At the LDA level, Cu1 Li2 O2 (space group C2/c) (uniaxially strained by -0.5% along [100]) shows an a-axis length of 4.684 Å, a b of 8.985 Å, a cell parameter along the c axis of 4.639 Å, a ρ of 3.800 g/cm^3, an average nearest-neighbor distance of 1.864 Å and a shortest Cu nearest-neighbour distance of 1.816 Å. When unstrained Cu1 Li2 O2 (Immm) is measured, the density is 3.68 g/cm³ (single crystal, X-ray diffraction).
According to PBEsol, Mo1 Si4 Ti1 (space group Amm2) (uniaxially strained by -1.6% along [100]) has an a-axis length of 3.517 Å, a b of 3.478 Å, a cell parameter along the c axis of 13.57 Å, a ρ of 5.125 g/cm^3, an average nearest-neighbor distance of 2.478 Å and a shortest Si nearest-neighbour distance of 2.404 Å.